DFT results

formula  symmetry  theory  calculated least direct gap by G0W0 with spin-orbit coupling [eV]  calculated excess of the least direct gap over the band gap by G0W0 with spin-orbit coupling [eV]
MgCd2Se3  Cmc21, #36  G₀W₀@r2SCAN (with r2SCAN's spin-orbit coupling added)  2.61  0.00
BeZnSi2As4  I-4  G₀W₀@r2SCAN (with r2SCAN's spin-orbit coupling added)  1.90  0.02
Tl2CdGeTe4  I-42m, #121  G₀W₀@r2SCAN (with r2SCAN's spin-orbit coupling added)  0.90  0.06
rhombohedral InSe  -  G₀W₀@r2SCAN (with r2SCAN's spin-orbit coupling added)  1.42  0.00
MgGaO(BO3)  Pnma, #62  G₀W₀@r2SCAN (with r2SCAN's spin-orbit coupling added)  6.57  0.03
wulfenite (PbMoO4)  I41/a, #88  G₀W₀@r2SCAN (with r2SCAN's spin-orbit coupling added)  4.37  0.12
Y2Ge2O7  P21/c, #14  G₀W₀@r2SCAN (with r2SCAN's spin-orbit coupling added)  6.79  0.00
LiScSi2O6  C2/c, #15  G₀W₀@r2SCAN  8.96  0.08